- K2CuSbSe4 (#21): r²SCAN+rVV10 average volume per atom 26.8 Å^3/atom